A neutral Cs interstitial in CsB3H3 (Fm-3m) (28-atom cell) was studied in DFT-HSE06 (remark: doubtful), where its net spin moment of the cell equals 0.500 μB and its largest spin moment on one atom equals 0.016 μB.

Within DFT-PBEsol, neutral antisite Mn on the Cr sublattice in Mn2Cr3AlSe8 (R-3m) (28-atom host supercell) is found to have a net spin moment of the cell of 38.93 μB and a largest spin moment on one atom of 4.110 μB.